Sc₂GaZr₃N₆ [C2/m, no. 12] / LDA (remark: doubtful: it includes the strain energy of another functional's geometry) / E_mix (ref. ScZrN₂ and GaZrN₂, both P4/mmm): 18.40 meV per atom